{"compound": "the gas-phase silylation Mo((CH3)3CN)2(N(CH3)2)2 + Si2H6 → Mo((CH3)3CN)2(N(CH3)2)(SiH3) + SiH3N(CH3)2", "method": "PW6B95-D3(BJ)//ωB97X-D3(BJ)", "remark": "not checked against measurements", "activation enthalpy at 298 K (from separated reactants, singlet path) [kJ/mol]": 51.2}
{"compound": "β-Si3N4(0001) with 6.0 NH2/nm² and 6.0 NH/nm²", "system": "band of the antisymmetric N-H stretch of weakly hydrogen-bonded NH2 bonded to Si (the lower in wavenumber of 2 such; one mode per cell) at the reacting site after the step Mo(CO)6 → Mo(CO)5* + CO, 1.5 nm² surface cell", "method": "r²SCAN+rVV10", "remark": "not checked against measurements; the product may have lower forms", "infrared intensity (per cell, field normal to the surface) [km/mol]": 7.3}
{"compound": "amorphous In-Ga-Zn oxide (In:Ga:Zn = 1:1:4)", "system": "Zn atom (bonded to 5 O; 3.61 Å from the defect) at an O vacancy (charge 0; the missing O was bonded to 1 In, 1 Ga and 1 Zn; nearest metals Ga at 1.4 Å, In at 1.8 Å, Zn at 2.5 Å, In at 3.5 Å and In at 3.5 Å)", "method": "DFT-r2SCAN", "remark": "not checked against measurements; a learned potential made the glass; with the core hole its sign may differ", "initial-state Zn 1s binding-energy shift (relative to its element's mean in the defect-free film) [eV]": -0.22, "initial-state Zn 1s binding-energy shift (relative to the same atom without the defect) [eV]": -0.05}
{"compound": "polar orthorhombic (Pca21) ZrO2 with Ge on 12.5% of the cation sites, with the dopants filling adjacent cation planes in turn, normal to the polar phase's a axis", "system": "stress-free, Zr28Ge4O64 cell, uniform polarization reversal with oxygen crossing the cation planes, through Pbcm", "method": "DFT-r2SCAN", "remark": "not checked against measurements", "switching barrier [meV per formula unit]": 185.1, "energy of the reversed state relative to the start, with the dopants left in place [meV per formula unit]": 1.2, "spontaneous polarization (half the charge switched along c) [μC/cm²]": 85.8}
{"compound": "diamond cubic silicon", "system": "C–Al defect pair (C(Si)–Al(Si)), charge -1, atom: Si with 3 Si at 2.34 to 2.37 Å and 1 Al at 2.47 Å, 2.5 Å from the defect", "method": "PBEsol ΔSCF on r²SCAN geometries", "remark": "such values missed their lab check; one k-point can split like atoms by about 0.3 eV; the frozen core may make Si's shifts 10 to 20% too large", "core-level Si 2p binding-energy shift (relative to the perfect crystal) [eV]": -0.72}
{"compound": "F_O in amorphous In-Ga-Zn-O (In:Ga:Zn = 1:3:2)", "system": "Fermi level at E_c, reference states 1/2 F2 and 1/2 O2, first shell of the O site before defect formation: Ga 1.85 Å, In 2.06 Å, In 2.12 Å, Zn 2.47 Å", "method": "HISS", "remark": "a learned potential made the glass; not checked against measurements; one site in one model", "formation energy (charge +1) [eV]": 0.25}
{"compound": "gas-phase dissociative ionization e⁻ + Hf(NH2)2(NMe2)2 → Hf(NH2)(NMe2)2 + NH2⁺ + 2 e⁻", "method": "r²SCAN-D4//ωB97X-D3(BJ)", "remark": "not checked against measurements", "thermochemical threshold energy at 0 K [eV]": 15.44}
{"compound": "non-crystalline In–Ga–Zn oxide with [In]:[Ga]:[Zn] = 1:1:2", "system": "O atom (bonded to 1 In, 1 Ga and 2 Zn; 3.69 Å from the defect) at interstitial H (charge +1; as a hydroxyl; nearest metals Ga at 2.3 Å, Zn at 2.4 Å, Zn at 2.5 Å, Zn at 2.6 Å and In at 3.1 Å)", "method": "DFT-r2SCAN", "remark": "not checked against measurements; a learned potential made the glass; without the cell's charged background, about 0.2 eV higher per unit of positive charge; with the core hole its sign may differ", "initial-state O 1s binding-energy shift (relative to its element's mean in the defect-free film) [eV]": -0.39, "initial-state O 1s binding-energy shift (relative to the same atom without the defect) [eV]": 0.18}
{"compound": "orthorhombic disilicon dinitride oxide", "space_group": "Cmc21, No. 36", "system": "vacancy–Al defect pair (V(N)–Al(Si)), charge +1, spin 1/2, about C1 symmetry, nucleus: O with 2 Si at 1.59 to 1.67 Å, 3.65 Å from the atom with the most spin", "method": "DFT-HSE06", "remark": "this charge is never the stable one; not fully relaxed", "net p spin on the atom (in its PAW sphere) [electrons]": 0.021}
{"compound": "(La, H) co-doped anatase TiO2 (2 La_Ti + 2 H_i in 8 f.u.)", "system": "lowest-energy configuration found, relaxed to zero stress, space group P-1", "method": "r²SCAN+rVV10", "remark": "not checked against measurements; the anatase cell is partly reconstructed", "mean bond length of Ti [Å]": 1.901, "effective coordination number of Ti": 4.9, "mean bond length of La [Å]": 2.450, "effective coordination number of La": 6.8, "mean bond length of H [Å]": 0.973, "effective coordination number of H": 1}
{"compound": "Cl_i in amorphous InGaZnO4", "system": "charge -1, as a chloride ion, with Cl bonded to In at 2.57 Å, In at 2.71 Å, In at 2.99 Å", "method": "DFT-r2SCAN", "remark": "a learned potential made the glass", "highest harmonic wavenumber of the defect's atoms, with the host held [cm-1]": 232, "Bader charge of that Cl [e]": -0.66}
{"compound": "gas-phase ion-pair formation e⁻ + Ta(OEt)2 → Ta(OEt)⁺ + OEt⁻ + e⁻", "method": "ωB97M-V//ωB97X-D3(BJ)", "remark": "not checked against measurements; a ground state's spin is unsure", "thermochemical threshold energy at 0 K [eV]": 10.40}
{"compound": "7 at.% F-doped silica glass (SiOF) modeled as Si36F8O68", "system": "reaction Si-O + NH3 → Si-NH2 + H-O of one molecule with one Si-O bond, one typical bond, r = 1.62 Å, θ(Si–O–Si) = 141°, nearest neighbors of attacked Si: 4 O, of leaving O: 2 Si", "method": "transition-state theory on r²SCAN+rVV10", "remark": "not checked against measurements; the glass is a bond-switching model; no tunnelling or back reaction", "log10 of the prefactor in s⁻¹ (including the zero-point term, 25 °C)": 10.8, "log10 of the rate constant in s⁻¹ (once the molecule is beside the bond, 400 °C)": -3.7, "log10 of the rate per bond in s⁻¹ (in equilibrium with the gas at 1 bar, 400 °C)": -6.7, "log10 of the prefactor in s⁻¹ (including the zero-point term, 400 °C)": 10.6, "log10 of the rate constant in s⁻¹ (once the molecule is beside the bond, 900 °C)": 2.3, "log10 of the rate per bond in s⁻¹ (in equilibrium with the gas at 1 bar, 900 °C)": -1.7}
{"compound": "bare TiN(100)", "system": "surface Ti atom (bonded to H and 5 N; 0.1 Å above the adsorbate-free surface's top heavy atom) beside reacted tBuCOOH (split into C5H9O2 (on Ti) and H (on Ti)), coverage 0.86 per nm²", "method": "RPBE ΔSCF on r²SCAN+rVV10 geometries", "remark": "its lab check passed, but had no case like this; other products may be lower", "core-level Ti 2p3/2 binding-energy shift (relative to the substrate's own line) [eV]": 0.19}
{"compound": "Fe on Ir(100) in pseudomorphic registry", "method": "r²SCAN+rVV10", "remark": "this method missed its lab check on wetting", "energy per atom to add monolayer 1 from the unstrained bulk metal (negative if it wets) [eV]": -0.33, "energy per atom to add monolayer 2 from the unstrained bulk metal [eV]": 0.00, "energy per atom to add monolayer 3 from the unstrained bulk metal [eV]": -0.06, "change in surface energy from the first monolayer, against the bulk metal [J/m²]": -0.73, "binding energy per atom of the first monolayer against free atoms (positive if bound) [eV]": 5.22, "energy per atom to bury the first monolayer under the substrate's top layer [eV]": 0.09}
{"compound": "gas-phase reaction Mo(C6H6)2 → Mo(C6H6) + C6H6", "method": "r²SCAN+rVV10//PBE0-D3(BJ)", "remark": "not checked against measurements", "reaction enthalpy at 298 K [kJ/mol]": 352.3}
{"compound": "neutral C atom interacting with a neutral Zn atom in vacuum", "system": "lowest electronic state found, head-on collision, vs. center-of-mass energy", "method": "scalar-relativistic r²SCAN", "remark": "not checked against measurements", "distance of closest approach (at 1 eV) [Å]": 1.474, "distance of closest approach (at 3 eV) [Å]": 1.374, "distance of closest approach (at 10 eV) [Å]": 1.194, "distance of closest approach (at 30 eV) [Å]": 0.976, "distance of closest approach (at 100 eV) [Å]": 0.725, "distance of closest approach (at 300 eV) [Å]": 0.535}
{"compound": "atomic bromine adsorbed as a layer on W(110)", "system": "supercell area of 1.14 nm²", "method": "RPBE//rev-vdW-DF2", "mean formation energy per adsorbate (0.9 per nm², against Br2(g)) [eV]": -2.18, "mean formation energy per adsorbate (2.6 per nm², against Br2(g)) [eV]": -2.19, "mean formation energy per adsorbate (3.5 per nm², against Br2(g)) [eV]": -2.19, "mean formation energy per adsorbate (5.3 per nm², against Br2(g)) [eV]": -2.09, "mean formation energy per adsorbate (7.0 per nm², against Br2(g)) [eV]": -1.93, "mean formation energy per adsorbate (7.9 per nm², against Br2(g)) [eV]": -1.77}
{"compound": "trigonal MgAl2Si2", "space_group": "P-3m1, No. 164", "system": "DFT-r2SCAN optimised crystal structure", "method": "DFT-PBEsol", "ballistic conductance per area (across the (0001) plane) [×10¹⁵ S/m²]": 0.195, "ballistic conductance per area (across the (10-10) plane) [×10¹⁵ S/m²]": 0.210, "ballistic conductance per area (across the (11-20) plane) [×10¹⁵ S/m²]": 0.211, "ballistic conductance per area (across the (10-11) plane) [×10¹⁵ S/m²]": 0.209}
{"compound": "CH adsorbed on Ni/Si-terminated NiSi(111) precovered with 13.0 Si per nm²", "system": "1.16 nm² cell", "method": "optB88-vdW//rev-vdW-DF2", "remark": "the same calculation in rev-vdW-DF2 missed its lab check on clean surfaces", "formation energy (against CH4(g) and H2(g)) [eV]": 0.98, "change in adsorption energy from the clean surface (positive if weaker) [eV]": 0.03}
{"compound": "cubic zirconium nitride", "space_group": "Fm-3m, No. 225", "system": "free-standing (111) slab, 1.72 nm thick,, 13-atomic-layer slab, Zr termination on both surfaces, 300 K, current ∥ [1-21]", "method": "DFT-r2SCAN", "remark": "not checked against measurements; magnetic here, unlike the bulk, perhaps spuriously; functionals differ widely on its moments", "ballistic conductance per width (Fermi level shifted by -0.2 eV) [G₀/nm]": 12.5, "ballistic conductance per width (Fermi level shifted by -0.1 eV) [G₀/nm]": 12.9, "ballistic conductance per width (Fermi level shifted by +0.1 eV) [G₀/nm]": 13.5, "ballistic conductance per width (Fermi level shifted by +0.2 eV) [G₀/nm]": 14.3}
{"compound": "WO3(001) (monoclinic, clean surface)", "system": "ordered monolayer of the phosphonic acid C4H11O3P (R-PO(OH)2 → RPO3H* + H*, R = butyl, H* on a surface anion), Γ = 3.69 molecules nm⁻², 2/cell", "method": "rev-vdW-DF2", "remark": "this kind of calculation missed its lab check; protons moved, so the layer isn't quite the equation's product", "monolayer thickness (from the uncoated surface's top atom to the molecules', not counting H) [Å]": 5.1}
{"compound": "the gas-phase dissociative electron attachment e⁻ + ZnCl2(C2H4) → ZnCl(C2H4)⁻ (as loosely held pieces) + Cl", "method": "PBE0-D3(BJ)//ωB97X-D3(BJ)", "remark": "not checked against measurements", "thermochemical threshold energy at 0 K [eV]": 2.44}
{"compound": "non-crystalline In–Ga–Zn oxide with [In]:[Ga]:[Zn] = 2:1:3", "system": "In atom (bonded to 5 O; 3.65 Å from the defect) at interstitial H (charge -1; as a hydroxyl; nearest metals Zn at 2.5 Å, Zn at 2.5 Å, Zn at 2.6 Å, In at 2.7 Å and In at 2.7 Å)", "method": "LAK on r²SCAN geometries", "remark": "such values missed their lab check, which had only other elements; a learned potential made the glass; metals trap two of the electrons, and in HSE06 such forms are almost never as stable as charge +1; includes a lasting rearrangement of the glass; the sign means little, as η is near 1", "quadrupole coupling C_Q of ¹¹⁵In [MHz]": -228}